Compound & Symmetry & Method & Remark & Result \\
\hline
triclinic AgAu2F12 & P-1, No. 2 & r2SCAN+rVV10 & - & second-order elastic constant C45 -2.0 GPa; second-order elastic constant C46 -1.8 GPa; second-order elastic constant C56 -2.5 GPa \\
monoclinic La6Cu2C & P21/c, No. 14 & DFT-r2SCAN & - & partial DOS of La 5d states at EF per eV and La atom 0.93; partial DOS of La 4f states at EF per eV and La atom 0.085; partial DOS of Cu 3d states at EF per eV and Cu atom 0.076; partial DOS of C 2p states at EF per eV and C atom 0.21 \\
LaCuSe2 & P21/c & DFT-r2SCAN & - & centre of gravity of the occupied Se 4p states with respect to the top of the valence band -2.91 eV \\
α-KYbW2O8 & - & DFT-r2SCAN & - & density of states effective mass for electrons 15 m0; electron effective density of states (Nc) at 300 K 1.5e+21 per cm³; CB1–CB2 separation within the CBM spin channel 0.00 eV; ΔE from CBM to opposite-spin CBM 2.84 eV; effective mass of a hole (m*h) 7.8 m0; valence-band density-of-states effective mass 5.1 m0 \\
triclinic Y3Fe4Al2 & P-1, No. 2 & DFT-r2SCAN & - & nearest-neighbour Fe–Fe distance 2.56 Å; shortest Fe–Al bond length 2.63 Å; shortest Y–Fe bond length 3.06 Å \\
orthorhombic K2MnTiS4 & Fddd, No. 70 & r2SCAN+rVV10 & - & largest magnetic moment from the spin density integrated over an atomic sphere 3.93 Bohr magnetons \\
tetragonal Nb3Mn2Ru & P4/mmm, No. 123 & DFT-r2SCAN & - & reflectance (λ = 450 nm) 60 %; reflectance (λ = 550 nm) 62 %; reflectance (λ = 633 nm) 61 %; reflectance (λ = 650 nm) 60 % \\
LiSrMnBr6 & P312 & r2SCAN+U+rVV10 & - & volume per atom 28.8 Å³/atom \\
CaFeGe2O6 & P21/c & r2SCAN+U shifted to the HSE06 gap & - & long-wavelength index of refraction 1.87; ε∞ 3.50; index of refraction at 589 nm 1.91; zero-frequency electronic birefringence Δn(0) 0.023; optical anisotropy Δn (589 nm) 0.028; direct absorption onset at α = 1 μm⁻¹ 3.79 eV \\
Sr2Ni & C2/m & r2SCAN+rVV10 & - & Ni 3d orbital occupancy per atom 9.1; centroid of the occupied Ni 3d PDOS (EF = 0) -1.70 eV \\
Ca6Mg2N & Fm-3m & DFT-r2SCAN & - & imaginary part of the interband dielectric function at 0.5 eV 31; imaginary part of the interband dielectric function at 0.75 eV 9.7; imaginary part of the interband dielectric function at 1 eV 8.9; imaginary part of the interband dielectric function at 1.25 eV 19; imaginary part of the interband dielectric function at 1.5 eV 18; imaginary part of the interband dielectric function at 2 eV 7.0 \\
anti-Ruddlesden–Popper Ba4As2O & I4/mmm & r2SCAN+rVV10 & - & average partial charge on barium by Bader partitioning 1.33 e; average partial charge on arsenic by Bader partitioning -1.92 e; average partial charge on oxygen by Bader partitioning -1.48 e \\
monoclinic Sr8Ag2Au & C2/m, No. 12 & DFT-r2SCAN & - & shortest Sr–Au bond length 3.06 Å; shortest Sr–Ag bond length 3.23 Å \\
tetragonal Tl2TiI2Br4 & I4/mmm, No. 139 & DFT-HSE06 & - & calculated minimum vertical gap between the valence and conduction bands 2.09 eV; calculated band-gap energy (incl. SOC) 1.87 eV; calculated lowest direct energy gap with spin–orbit effects 2.06 eV \\
LaMgZnIn2 & I-4m2 & DFT-r2SCAN & - & avg. Im ε_inter for λ from 800 to 2500 nm 36 \\
CaIr2 & P63/mmc & DFT-r2SCAN & metallic, and in good metals electrons carry most of the heat & bulk modulus divided by modulus of rigidity 2.33; longitudinal wave velocity 4.67 km s⁻¹; shear wave velocity 2.44 km s⁻¹; mean sound velocity vm 2.73 km s⁻¹; Debye characteristic temperature 312 K; minimal lattice thermal conductivity (k_min) 0.78 W m-1 K-1 \\
monoclinic Tl2SbSe3 & C2/m, No. 12 & r2SCAN+rVV10 & - & N(EF) 0.030 per eV per atom \\
tetragonal perovskite KCrF3 & - & r2SCAN+U & - & density of states effective mass for electrons 6.8 m0; electron effective density of states (Nc) at 300 K 4.5e+20 per cm³; CB1–CB2 separation within the CBM spin channel 0.00 eV; effective mass of a hole (m*h) 5.5 m0; valence-band density-of-states effective mass 13 m0; Nv at 300 K 1.2e+21 per cm³ \\
tetragonal Na2CdSnSe4 & I-4, No. 82 & r2SCAN+rVV10 shifted to the HSE06 gap & - & long-wavelength index of refraction 2.27; ε∞ 5.14; index of refraction at 589 nm 2.47; zero-frequency electronic birefringence Δn(0) 0.081; optical anisotropy Δn (589 nm) 0.029; direct absorption onset at α = 1 μm⁻¹ 2.35 eV \\
hexagonal Sc5ZnIn3 & P63/mcm, No. 193 & DFT-r2SCAN & - & spectral extent of optical hyperbolicity 0.00 eV; avg. Im ε_inter for λ from 800 to 2500 nm 44 \\
orthorhombic NaAu2PSe4 & I222, No. 23 & r2SCAN+rVV10 & - & E_above_hull 58 meV atom⁻¹; atomization energy per atom 3.20 eV atom⁻¹; ρ 6.30 g cm⁻³; formation energy with SOC -0.300 eV atom⁻¹ \\
triclinic ZnF6 & P-1, No. 2 & r2SCAN+rVV10 & - & volume per atom 12.5 Å³/atom \\
trigonal Ca3Pt9SiB2 & P-3m1, No. 164 & DFT-r2SCAN & - & resistivity × MFP, worst axis 24.0 ×10⁻¹⁶ Ω m² \\
monoclinic AuAsF6 & C2/c, No. 15 & DFT-r2SCAN & - & Au 5d orbital occupancy per atom 9.7; centre of gravity of the occupied Au 5d states with respect to the top of the valence band -0.71 eV; As 4s orbital occupancy per atom 0.6; centre of gravity of the occupied As 4s states with respect to the top of the valence band -11.25 eV; As 4p orbital occupancy per atom 0.9; centre of gravity of the occupied As 4p states with respect to the top of the valence band -7.46 eV \\